Mn3Co7Pt2 (No. 6), Fe dopant on a Co site (Fe_{Co}) (site 2 of 4), substituted fraction x = 1/14 by PBEsol (remark: doubtful) => cell parameter a 5.076 angstrom, cell length b 3.527 angstrom, c 8.014 angstrom, average distance from the dopant site to its 12 nearest neighbors 2.513 angstrom, relative change in volume per atom 0.236 %
Ba2La6Te5S3 (Imm2) by PBEsol => mean S–neighbor distance (6 nearest neighbors) 3.097 angstrom
Zr5Ge3N (P63/mcm) by PET-MAD-S 1.6 (machine-learned potential) => bulk elastic modulus 119 GPa
triclinic BiTaO4, Hf dopant on a Ta site (Hf_{Ta}) (site 2 of 2), substituted fraction x = 1/4 by TPSS => total magnetic moment per cell 0.977 μ_B, maximum atom-resolved spin moment 0.177 μ_B